We ran rev-vdW-DF2 on an antiparallel bilayer of WS2 on MoS2 in AbA BaB stacking (sites lettered from the bottom, anions in capitals, strained to a common lattice, doped by two symmetric gates, carriers at 300 K, atoms held fixed) (remark: not checked against measurements; rough if the carriers fill a light pocket) and found that its EF − E_VBM at a hole doping of 3×10¹³ cm⁻² is -69 meV, its EF − E_VBM at a hole doping of 1×10¹³ cm⁻² is -9 meV, its EF − E_VBM at a hole doping of 0.3×10¹³ cm⁻² is 31 meV, its EF relative to the CBM (ns = 0.3×10¹³ cm⁻²) is -46 meV, its EF relative to the CBM (ns = 1×10¹³ cm⁻²) is -19 meV and its EF relative to the CBM (ns = 3×10¹³ cm⁻²) is -5 meV.